Computed values

formula & system & functional & remark & result \\
\hline
TiO₂ in the rutile structure with Al on 2 of the Ti sites and 1 O site left vacant in 8 formula units & lowest arrangement found, (001) film at 0% biaxial strain, space group Cm, the ideal rutile cell's axes a ≤ b & r2SCAN+rVV10 & not checked against measurements & lattice constant a 4.534 Å; lattice constant b 4.534 Å; lattice constant c 2.954 Å; volume per formula unit 30.35 Å³; largest deviation of a cell angle from 90° 1.7 degrees \\
NH2 adsorbed on bare Si0.5Ge0.5(100), with buckled dimers (p(2×2)) & coverage 0.82 per nm², intact & RPBE-D3//r2SCAN+rVV10 & the same calculation in r2SCAN+rVV10 missed its lab check; one random arrangement of the alloy & adsorption energy (negative if bound) -3.18 eV \\